V_In centre in the near-interface region of Al₂O₃ on cation-terminated In₀.₅Ga₀.₅As(001), 3.3 Å into the In0.5Ga0.5As from interface 2, the lower cation-terminated (001) face of In0.5Ga0.5As against Al2O3, at a site bonded to 4 As by HISS (remark: one site in one model; one charge is only metastable; the defect moves or rebonds away from this site; the same calculation in HSE06 missed its lab check) -> E(+2/+1) − E_V, with E_V of In₀.₅Ga₀.₅As -0.33 eV
clean 2×1-reconstructed diamond(001), neutral Si atom on C's site, surface supercell of 1.01 nm² by RPBE//r2SCAN+rVV10 (remark: r2SCAN+rVV10 missed its lab check; includes a rearrangement of the surface; its electronic state is in doubt) -> E_seg(9→1), top layer, negative = favourable -3.45 eV, segregation energy from the ninth to the third atomic layer (under a dimer row), negative if favourable -1.46 eV
Al/Ru-terminated RuAl(110) with adsorbed CH₃CH by rev-vdW-DF2 (remark: some starts fell apart, so it may be short-lived) -> net atoms-in-molecules (AIM) charge of the adsorbate -0.59 e, ΔWF on adsorption, 1.01 nm² per adsorbate -0.45 eV, highest-frequency harmonic mode of the adsorbate 3011 1/cm
ordered Hf₀.₅Zr₀.₅O₂ in #7, Al–Y complex (Al_Zr–Y_Zr), polar orthorhombic phase, Hf and Zr in alternate (001) planes, charge -1, spin 1/2, about C1 symmetry, nucleus: Al with 6 O at 1.91 to 2.01 Å, part of the defect, 1.91 Å from the atom with the most spin by HSE06 (remark: this charge is never the stable one; the isotropic part lacks core polarization) -> smallest-magnitude principal value of the ²⁷Al hyperfine tensor -27.3 MHz, intermediate-magnitude principal component of A(²⁷Al) -30.1 MHz, aluminum-27 A-tensor principal value with the largest magnitude -30.5 MHz
surface reaction Ru(acac)3(ads) → Ru(acac)2(ads) + acac(ads) on Ru(101̄5) at an initial B coverage of 10.6 nm⁻², 1.69 nm² cell, acac: acetylacetonate by rev-vdW-DF2 (remark: the surface itself rearranges; the search may have missed a lower arrangement of the layer; DFT didn't follow the whole path) -> TS Ru···O distance (bond cleavage) 2.12 angstrom, imaginary frequency of the transition state (magnitude, rigid slab) 55 1/cm, net adsorbate charge at the transition state from Bader analysis -0.52 e, change in forward activation energy on including zero-point energy -0.05 eV
amorphous 1:2:1 indium-gallium-zinc oxide, In atom (with a share of the trapped electrons; neighbours O at 2.25, 2.26, 2.29 and 2.61 Å; nearest metal Ga at 2.73 Å; 2.8 Å from the defect) at interstitial H (charge -1; as a hydroxyl; nearest metals Ga at 2.5 Å, Ga at 2.5 Å, Ga at 2.8 Å, In at 2.8 Å and In at 3.0 Å) by HSE06 on r2SCAN geometries (remark: such values missed their lab check, which had only other elements; a learned potential made the glass; it may ionize in a larger cell; metals trap two of the electrons, and in HSE06 such forms are almost never as stable as charge +1; includes a lasting rearrangement of the glass) -> ¹¹⁵In C_Q -336 MHz, EFG asymmetry parameter η 0.75
amorphous In-Zn-O with In:Zn = 1:3, O atom (bonded to 2 In and 2 Zn; 3.27 Å from the defect) at interstitial H (charge -1; as a hydroxyl; nearest metals Zn at 2.3 Å, Zn at 2.4 Å, Zn at 2.5 Å, Zn at 2.5 Å and Zn at 2.5 Å) by HSE06 on r2SCAN geometries (remark: such values missed their lab check; a learned potential made the glass; it may ionize in a larger cell; metals trap two of the electrons, and in HSE06 such forms are almost never as stable as charge +1) -> ¹⁷O quadrupolar coupling constant C_Q 2.38 MHz
Ta(NH)I₃_ad + H_ad → Ta(NH)I₂_ad + HI_ad on TaN(101̄1) (ε phase, N-terminated) by RPBE//rev-vdW-DF2 (remark: a pose with a barely broken bond is lower; the barrier may be far too high, as the path may not begin at the reactant's lowest pose) -> E_TS − E_IS, with the reactants adsorbed separately as the initial state 2.80 eV